Simulation summary

tetragonal Ag2Cu3 (001) [I4/mmm, tetragonal] (d_slab = 8.7 Å) was studied in vdW-DF-cx (remark: doubtful: it includes the strain energy of another functional's geometry), where its surface formation energy equals 1.33 J m-2.
Within HISS, hexagonal CdSnS2 (11-20) [P6_3mc, hexagonal] (d_slab = 4.0 Å) (remark: doubtful: it includes the strain energy of another functional's geometry) is found to have a surface formation energy of 0.18 J m-2.
Within DFT-PBEsol, orthorhombic Hf6In5Sb (010) [Cmmm, orthorhombic] (d_slab = 19.8 Å) is found to have a surface formation energy of 1.41 J m-2.
Within PET-OMAD-S (machine-learned potential), 2H delafossite CuAlO2 (10-10) (d_slab = 7.4 Å) is found to have a surface formation energy of 1.03 J m-2.
Within DFT-PBEsol, monoclinic SrSbS2I (010) [P2_1/m, monoclinic] (d_slab = 10.5 Å) is found to have a surface formation energy of 0.19 J m-2.
monoclinic La2WMoC3 (010) [Cm, monoclinic] (d_slab = 6.8 Å) was studied in HISS (remark: doubtful: it includes the strain energy of another functional's geometry), where its surface formation energy equals 1.69 J m-2.
hexagonal SrHOI (11-20) [P6_3mc, hexagonal] (d_slab = 10.5 Å) was studied in MACE-MPA-0 (machine-learned potential), where its surface formation energy equals 0.29 J m-2.
Within hybrid DFT (HSE06), trigonal TaCrN (10-10) [P31m, trigonal] (d_slab = 4.4 Å) (remark: doubtful: it includes the strain energy of another functional's geometry) is found to have a surface formation energy of 1.57 J m-2.
orthorhombic InAl2NP2 (100) [Imm2, orthorhombic] (d_slab = 3.8 Å) was studied in DFT (r2SCAN), where its surface formation energy equals 0.75 J m-2.
monoclinic BeCuGaSe3 (010) [Cm, monoclinic] (d_slab = 5.7 Å) was studied in PET-OMAD-S+D3(BJ) (machine-learned potential), where its surface formation energy equals 0.76 J m-2.
Within hybrid DFT (HSE06), the (110) surface of Mg2NbPd3 [P4/mmm] (10.3 Å film) (remark: doubtful: it includes the strain energy of another functional's geometry) is found to have a surface formation energy of 1.44 J m-2.
tetragonal CsBr2 (110) [I4/mmm, tetragonal] (d_slab = 13.8 Å) was studied in SevenNet-0+D3(BJ) (machine-learned potential), where its surface formation energy equals 0.12 J m-2.
monoclinic La5YSb6 (010) [C2/m, monoclinic] (d_slab = 6.8 Å) was studied in PET-OMAD-S (machine-learned potential), where its surface formation energy equals 0.81 J m-2.
monoclinic CaLa2Ni4Ga2 (010) [C2/m, monoclinic] (d_slab = 4.1 Å) was studied in DFT (r2SCAN), where its surface formation energy equals 1.12 J m-2.
tetragonal Sc3RhCo2 (101) [P4/mmm, tetragonal] (d_slab = 8.9 Å) was studied in hybrid DFT (HSE06) (remark: doubtful: it includes the strain energy of another functional's geometry), where its surface formation energy equals 2.06 J m-2.
Within HISS, tetragonal Ti2NbAl5 (100) [I4/mmm, tetragonal] (d_slab = 7.8 Å) (remark: doubtful: it includes the strain energy of another functional's geometry) is found to have a surface formation energy of 1.92 J m-2.
hexagonal Co2AgAl (11-20) [P-6m2, hexagonal] (d_slab = 4.0 Å) was studied in EAM (force field), where its surface formation energy equals 1.53 J m-2.
monoclinic K2Li2ThS4 (010) [C2/m, monoclinic] (d_slab = 8.2 Å) was studied in HISS (remark: doubtful: it includes the strain energy of another functional's geometry), where its surface formation energy equals 0.75 J m-2.
tetragonal Ta3WRu2 (101) [P4/mmm, tetragonal] (d_slab = 9.0 Å) was studied in GAM (remark: doubtful: it includes the strain energy of another functional's geometry), where its surface formation energy equals 3.83 J m-2.
Within MACE-MPA-0 (machine-learned potential), monoclinic ScNbO4 (010) [C2/c, monoclinic] (d_slab = 10.5 Å) (remark: doubtful: the cells may differ in a second way, such as a distortion that only some of them made, so their differences needn't come from the stated change) is found to have a surface formation energy of 0.79 J m-2.
Within HISS, trigonal GaAl3P2As2 (11-20) [P3m1, trigonal] (d_slab = 3.9 Å) (remark: doubtful: it includes the strain energy of another functional's geometry) is found to have a surface formation energy of 0.71 J m-2.
hexagonal Sc3RhIn3Sn2 (10-10) [P-62m, hexagonal] (d_slab = 12.7 Å) was studied in HISS (remark: doubtful: it includes the strain energy of another functional's geometry), where its surface formation energy equals 0.83 J m-2.
cubic TaIrZn2 (110) [F-43m, cubic] (d_slab = 6.5 Å) was studied in HISS (remark: doubtful: it includes the strain energy of another functional's geometry), where its surface formation energy equals 2.13 J m-2.
monoclinic KHO (010) [P2_1/c, monoclinic] (d_slab = 9.8 Å) was studied in DFT-PBEsol, where its surface formation energy equals 0.38 J m-2.